Computed values

[HSE06 ΔSCF on r2SCAN geometries] alpha-quartz silicon dioxide, Li in an interstitial position complexed with a Hf-on-Si substitution, charge +1, atom: Li with 4 O at 1.98 to 1.99 Å and 1 Si at 2.59 Å, part of the defect (remark: such values missed their lab check, which had only other elements): Li 1s XPS chemical shift vs. interstitial Li (q = +1) = -0.19 eV